r²SCAN run on EuGa (C2/m) finished: shear modulus = 20.3 GPa, tensile modulus = 51.7 GPa, lateral contraction ratio ν = 0.27, calculated density = 7.13 g/cc, bulk modulus = 36.5 GPa, universal elastic anisotropy (A_U) = 2.3
r²SCAN run on Sr2Zn6Sn3 (P-62m) finished: shear modulus = 27.9 GPa, tensile modulus = 70.8 GPa, lateral contraction ratio ν = 0.27, calculated density = 6.07 g/cc, bulk modulus = 50.5 GPa, universal elastic anisotropy (A_U) = 0.83
r²SCAN run on Cu₁₃CrGe₃S₁₆ colusite finished: shear modulus = 36.3 GPa, tensile modulus = 95.2 GPa, lateral contraction ratio ν = 0.31, calculated density = 4.61 g/cc, bulk modulus = 83.5 GPa, universal elastic anisotropy (A_U) = 0.64
r²SCAN run on SrCa₃Mg (Pm3̄m) finished: shear modulus = 5.9 GPa, tensile modulus = 15.8 GPa, lateral contraction ratio ν = 0.35, calculated density = 1.88 g/cc, bulk modulus = 17.8 GPa, universal elastic anisotropy (A_U) = 3.1
r2SCAN+rVV10 run on RhTiTe₄ (C2/m) finished: shear modulus = 15.1 GPa, tensile modulus = 38.9 GPa, lateral contraction ratio ν = 0.29, calculated density = 6.87 g/cc, bulk modulus = 28.1 GPa, universal elastic anisotropy (A_U) = 1.3
r2SCAN+rVV10 run on Hg2AsF6 (C2/m) finished: shear modulus = 7.7 GPa, tensile modulus = 21.0 GPa, lateral contraction ratio ν = 0.37, calculated density = 6.90 g/cc, bulk modulus = 25.3 GPa, universal elastic anisotropy (A_U) = 9.5
r²SCAN run on Sr3TiIrO7 (I4mm) finished: shear modulus = 81.3 GPa, tensile modulus = 208 GPa, lateral contraction ratio ν = 0.28, calculated density = 6.51 g/cc, bulk modulus = 157 GPa, universal elastic anisotropy (A_U) = 0.13
r2SCAN+rVV10 run on In₅Se₅Cl (P2₁/m) finished: shear modulus = 18.3 GPa, tensile modulus = 47.0 GPa, lateral contraction ratio ν = 0.29, calculated density = 5.75 g/cc, bulk modulus = 36.0 GPa, universal elastic anisotropy (A_U) = 0.54
r²SCAN run on Ti₂Co₄Ga₃ (P3̄m1) finished: shear modulus = 65.3 GPa, tensile modulus = 172 GPa, lateral contraction ratio ν = 0.32, calculated density = 7.79 g/cc, bulk modulus = 156 GPa, universal elastic anisotropy (A_U) = 2.9
r²SCAN run on Au₄In₂SnSb (Fmmm) finished: shear modulus = 14.1 GPa, tensile modulus = 40.0 GPa, lateral contraction ratio ν = 0.42, calculated density = 11.4 g/cc, bulk modulus = 78.0 GPa, universal elastic anisotropy (A_U) = 13
r²SCAN run on Mg₄N₂S (Cmcm) finished: shear modulus = 60.4 GPa, tensile modulus = 152 GPa, lateral contraction ratio ν = 0.25, calculated density = 2.82 g/cc, bulk modulus = 103 GPa, universal elastic anisotropy (A_U) = 1.2
r²SCAN run on Ca₂Pd₃Ga₄Al (P4̄m2) finished: shear modulus = 25.2 GPa, tensile modulus = 69.0 GPa, lateral contraction ratio ν = 0.37, calculated density = 6.20 g/cc, bulk modulus = 85.1 GPa, universal elastic anisotropy (A_U) = 0.31
r²SCAN run on SrIn2SnO6 (R-3) finished: shear modulus = 50.5 GPa, tensile modulus = 129 GPa, lateral contraction ratio ν = 0.28, calculated density = 5.67 g/cc, bulk modulus = 88.8 GPa, universal elastic anisotropy (A_U) = 1.4
r²SCAN run on WMn₂B (Cmcm) finished: shear modulus = 167 GPa, tensile modulus = 410 GPa, lateral contraction ratio ν = 0.23, calculated density = 11.7 g/cc, bulk modulus = 252 GPa, universal elastic anisotropy (A_U) = 0.46
r²SCAN run on Sr₂SmCu₂NbO₈ (I4/mcm) finished: shear modulus = 79.8 GPa, tensile modulus = 202 GPa, lateral contraction ratio ν = 0.27, calculated density = 6.42 g/cc, bulk modulus = 141 GPa, universal elastic anisotropy (A_U) = 0.41
r²SCAN run on BaCuF5 (Immm) finished: shear modulus = 21.9 GPa, tensile modulus = 57.8 GPa, lateral contraction ratio ν = 0.32, calculated density = 5.12 g/cc, bulk modulus = 51.8 GPa, universal elastic anisotropy (A_U) = 2.0